Simulation summary

At the ωB97M-V//ωB97X-D3(BJ) level, e + GaCl(NH3) → Cl + Ga(NH3)+ + 2e (dissociative ionization, gas phase) (remark: not checked against measurements) shows a 0 K thermochemical threshold energy of 9.74 eV.
According to PBE0-D3(BJ)//ωB97X-D3(BJ), the gas-phase dissociative ionization e⁻ + SnCl2(OtBu) → SnCl(OtBu) + Cl⁺ + 2 e⁻ (remark: not checked against measurements) has a 0 K thermochemical threshold energy of 14.91 eV.
According to ωB97M-V//ωB97X-D3(BJ), the electron-impact fragmentation of WO2H gas into the cation W(O)H⁺ and the atomic anion O⁻ (remark: not checked against measurements) has a 0 K thermochemical threshold energy of 13.68 eV.
According to B2GP-PLYP-D3(BJ)//ωB97X-D3(BJ), gas-phase negative ion formation via e⁻ + SiH2ClBr → SiH2Cl + Br⁻ (remark: not checked against measurements) has a 0 K thermochemical threshold energy of 0.70 eV.
At the B2GP-PLYP-D3(BJ)//ωB97X-D3(BJ) level, the gas-phase dissociative electron attachment e⁻ + Ti(NMe2)3 → Ti(NMe2)2 + NMe2⁻ (remark: not checked against measurements) shows a 0 K thermochemical threshold energy of 3.20 eV.
At the B2GP-PLYP-D3(BJ)//ωB97X-D3(BJ) level, the gas-phase ion-pair formation e⁻ + CuF(OH) → CuF⁺ + OH⁻ + e⁻ (remark: not checked against measurements) shows a 0 K thermochemical threshold energy of 11.42 eV.
At the PBE0-D3(BJ)//ωB97X-D3(BJ) level, the gas-phase dissociative electron attachment e⁻ + tfac → CH3C(O)CHCO + CF3⁻ (parent molecule: the neutral radical of the trifluoroacetylacetonato ligand) (remark: not checked against measurements) shows a 0 K thermochemical threshold energy of -0.34 eV.
At the PBE0-D3(BJ)//ωB97X-D3(BJ) level, the gas-phase dissociative ionization e⁻ + AlMe3(PH3) → AlMe2(PH3) + CH3⁺ + 2 e⁻ (remark: not checked against measurements) shows a 0 K thermochemical threshold energy of 13.34 eV.
At the PBE0-D3(BJ)//ωB97X-D3(BJ) level, the gas-phase dissociative electron attachment e⁻ + Rh(dmae)2 → Rh(dmae) + dmae⁻ (dmae: 2-dimethylaminoethoxo) (remark: not checked against measurements; a ground state's spin is unsure) shows a 0 K thermochemical threshold energy of 3.10 eV.
According to CCSD(T)//ωB97X-D3(BJ), the gas-phase dissociative electron attachment e⁻ + GeMe2Cl → GeMe2⁻ + Cl (remark: not checked against measurements) has a 0 K thermochemical threshold energy of 2.55 eV.
According to ωB97M-V//ωB97X-D3(BJ), the dissociative (e,2e) ionization of gas-phase CrO(OH) to OH⁺ and neutral CrO (remark: not checked against measurements) has a 0 K thermochemical threshold energy of 17.50 eV.
At the CCSD(T)//ωB97X-D3(BJ) level, the gas-phase dissociative ionization e⁻ + ZrCl3(SMe) → ZrCl2(SMe) + Cl⁺ + 2 e⁻ (remark: not checked against measurements) shows a 0 K thermochemical threshold energy of 17.90 eV.
According to CCSD(T)//ωB97X-D3(BJ), the gas-phase electron-impact dissociative ionization BrCN + e⁻ → Br⁺ + CN + 2e⁻ (parent molecule: cyanogen bromide) has a 0 K thermochemical threshold energy of 15.38 eV.
According to r2SCAN-D4//ωB97X-D3(BJ), the gas-phase ion-pair formation e⁻ + Ni(C2Me2)(CO)3 → Ni(CO)3⁻ + MeC≡CMe⁺ + e⁻ (C2Me2: 2-butyne) (remark: not checked against measurements; the double hybrid and the other functionals disagree) has a 0 K thermochemical threshold energy of 8.30 eV.
At the r2SCAN-D4//ωB97X-D3(BJ) level, the gas-phase dissociative ionization e⁻ + Ni(CO)2(PMe3) → Ni(CO)(PMe3)⁺ + CO + 2 e⁻ (remark: not checked against measurements; the double hybrid and the other functionals disagree) shows a 0 K thermochemical threshold energy of 8.57 eV.
According to r2SCAN-D4//ωB97X-D3(BJ), the dissociative (e,2e) ionization of gas-phase AlF(NH2) to NH2⁺ and neutral AlF (remark: not checked against measurements) has a 0 K thermochemical threshold energy of 13.61 eV.